{"compound": "MoTi₇N₈(1 0 0) slab", "space_group": "Fm3̄m, cubic", "method": "r2SCAN", "remark": "on the Ti3MoN4 side of (100), with the saddle 0.07 eV below the gas", "kinetic barrier to dissociative adsorption of NH₃ gas with the r2SCAN meta-GGA [eV]": 0.00}
{"compound": "Fe2CoGa4", "space_group": "C2/m", "system": "(001) surface", "method": "r2SCAN", "remark": "on (001), nearest to Fe and Ga", "kinetic barrier to dissociative adsorption of NH₃ gas with the r2SCAN meta-GGA [eV]": 0.14, "energy barrier for NH₃ dissociation from the molecularly adsorbed state (r²SCAN) [eV]": 0.91, "r2SCAN saddle-point energy for NH₃ dissociation [eV]": 0.14, "NH₃ dissociated-state energy with the fragments next to each other (r2SCAN meta-GGA) [eV]": -0.63}
{"compound": "BiCoTi(1 1 0) slab", "space_group": "F4̄3m, cubic", "method": "r2SCAN", "remark": "on (110), with the saddle 0.85 eV below the gas", "kinetic barrier to dissociative adsorption of NH₃ gas with the r2SCAN meta-GGA [eV]": 0.00}
{"compound": "InZn₄Tb₅(1 1 0) slab", "space_group": "P4/mmm, tetragonal", "method": "r2SCAN", "remark": "on (110), with the saddle 0.08 eV below the gas", "kinetic barrier to dissociative adsorption of NH₃ gas with the r2SCAN meta-GGA [eV]": 0.00}